Q: What does r2SCAN+rVV10 give for W₃TeSe₅ (Cmc2₁)?
A: The volume is 21.6 Å³/atom.

Task: estimate the r²SCAN result for Ta₈Si₄BiSb₃ (I422).
Answer: volume 21.3 Å³/atom

Task: estimate the r²SCAN result for the (0001) face of InBaGe₄N₇ (P6₃mc) (remark: may be polar).
Answer: surface energy 1.50 J/m2

Q: What does r²SCAN give for Ac4Cu2Te3 (C2/m)?
A: The density is 7.93 g/cm³, the energy above competing phases is 4 meV/atom, the cohesive energy is 4.42 eV/atom and the states at Fermi level is 0.62 per eV per atom.

Q: What does r²SCAN give for HgBa₂O₃ (Imm2)?
A: The calculated least direct gap is 2.41 eV and the calculated band gap with spin-orbit coupling is 1.48 eV.

Task: estimate the r²SCAN result for the (100) surface of ZrSi (P213).
Answer: surface energy 0.49 J/m2

Task: estimate the r²SCAN result for the (100) face of ZrSb₂O₇ (C2/c).
Answer: surface energy 1.04 J/m2

Q: What does r²SCAN give for manganese monogermanide (Pnma)?
A: The volume is 14.3 Å³/atom.